DFT results

Task: estimate the GAM result for RhCu<sub>5</sub> (C2/m).
Answer: density of states within about 0.2 eV of the Fermi level 0.429 states/eV per atom

Q: What does rev-vdW-DF2 give for the (100) surface of AuAsTe (P-1) (11.8 Å film)?
A: The density of states within about 0.2 eV of the Fermi level is 0.380 states/eV per atom.

Task: estimate the DFT-LDA result for the (11-20) surface of In4PAs3 (R-3m) (5.9 Å film).
Answer: density of states within about 0.2 eV of the Fermi level 0.812 states/eV per atom

Task: estimate the r2SCAN meta-GGA result for a (110) surface slab of MgAgBi (thickness ≈ 12 Å, Au substituted for the outermost Ag).
Answer: density of states within about 0.2 eV of the Fermi level 0.227 states/eV per atom

Task: estimate the TASK result for the (110) face of Sc<sub>2</sub>FeIn (P4/mmm) (9.0 Å thick film) (remark: doubtful).
Answer: density of states within about 0.2 eV of the Fermi level 0.805 states/eV per atom

Task: estimate the DFT (PBEsol) result for Ti<sub>2</sub>NbSi<sub>6</sub> (C222).
Answer: density of states within about 0.2 eV of the Fermi level 0.307 states/eV per atom, shear modulus (Hill average) 138.7 GPa, Young's modulus (Hill average) 325.3 GPa, Poisson's ratio (Hill average) 0.173, longitudinal speed of sound in a polycrystal 8.635 km/s and transverse speed of sound in a polycrystal 5.430 km/s

Q: What does r2SCAN+SOC give for SrLa<sub>2</sub>Sn<sub>2</sub> (P4/mbm)?
A: The density of states within about 0.2 eV of the Fermi level is 0.535 states/eV per atom.

Task: estimate the vdW-DF-cx result for BaFe<sub>2</sub>Se<sub>4</sub> (I4/m) (remark: not the ground state; doubtful).
Answer: density of states within about 0.2 eV of the Fermi level 0.831 states/eV per atom

Task: estimate the DFT-LDA result for B1 scandium monoselenide.
Answer: density of states within about 0.2 eV of the Fermi level 0.626 states/eV per atom and mean Fermi velocity 6.416 10⁵ m/s

Task: estimate the r2SCAN meta-GGA result for the (10-10) surface of Ni2Cu7 (P-31m) (7.5 Å film).
Answer: density of states within about 0.2 eV of the Fermi level 0.605 states/eV per atom

Task: estimate the DFT (PBEsol) result for the (100) face of VMoRu (P4/nmm) (6.0 Å thick film).
Answer: density of states within about 0.2 eV of the Fermi level 0.943 states/eV per atom

Q: What does r2SCAN meta-GGA give for La<sub>2</sub>NiGaSi<sub>2</sub> (Imm2)?
A: The density of states within about 0.2 eV of the Fermi level is 0.536 states/eV per atom.

Task: estimate the MS1 result for ZrPdSi (P-62m).
Answer: density of states within about 0.2 eV of the Fermi level 0.408 states/eV per atom

Q: What does DFT-LDA give for Pt<sub>3</sub>Pd<sub>2</sub>Cu (P-3m1)?
A: The density of states within about 0.2 eV of the Fermi level is 1.560 states/eV per atom.

Q: What does DFT (PBEsol) give for the (10-10) face of YAu<sub>4</sub>Zn<sub>3</sub> (R-3m) (6.4 Å thick film)?
A: The density of states within about 0.2 eV of the Fermi level is 0.404 states/eV per atom.

Q: What does DFT (PBEsol) give for the (110) face of TaWN<sub>2</sub> (Cmc2<sub>1</sub>) (8.1 Å thick film)?
A: The density of states within about 0.2 eV of the Fermi level is 0.416 states/eV per atom.

Task: estimate the HSE12s result for the (001) face of ZrMoGe (Pnma) (12.4 Å thick film).
Answer: density of states within about 0.2 eV of the Fermi level 0.506 states/eV per atom

Q: What does r2SCAN meta-GGA give for TiNiSi<sub>2</sub> (P4/nmm)?
A: The density of states within about 0.2 eV of the Fermi level is 0.688 states/eV per atom.

Task: estimate the TM result for the (110) face of MoGeSi (P4/mmm) (9.2 Å thick film).
Answer: density of states within about 0.2 eV of the Fermi level 0.514 states/eV per atom

Q: What does r2SCAN meta-GGA give for the (100) face of Ba<sub>3</sub>Al<sub>2</sub>GeSi (Imm2) (10.7 Å thick film)?
A: The density of states within about 0.2 eV of the Fermi level is 0.910 states/eV per atom.

Task: estimate the HSE06 hybrid DFT result for the (001) face of TiNi<sub>4</sub>P<sub>2</sub> (P4<sub>2</sub>/mnm) (5.3 Å thick film).
Answer: density of states within about 0.2 eV of the Fermi level 0.582 states/eV per atom

Task: estimate the WC result for the (0001) face of Fe<sub>3</sub>In (P6<sub>3</sub>/mmc) (8.4 Å thick film).
Answer: density of states within about 0.2 eV of the Fermi level 0.959 states/eV per atom, spin polarisation near the Fermi level -60.69 % and largest spin moment on one atom 2.521 μB

Task: estimate the optB88-vdW result for a (11-20) surface slab of ScInAl (thickness ≈ 14 Å, Mg substituted for the outermost Al).
Answer: density of states within about 0.2 eV of the Fermi level 0.603 states/eV per atom

Q: What does OFR2 give for a (110) surface slab of ScAuAg (thickness ≈ 7 Å, Cd substituted for the outermost Ag)?
A: The density of states within about 0.2 eV of the Fermi level is 0.552 states/eV per atom.